Simulation summary

zb-AlN:Sr,Sn with Sr on 8.33% and Sn on 8.33% of cation sites, zero external stress, random alloy modelled by one Al40Sr4Sn4N48 SQS | r2SCAN+rVV10 | unit-cell volume per cation site: 22.81 Å3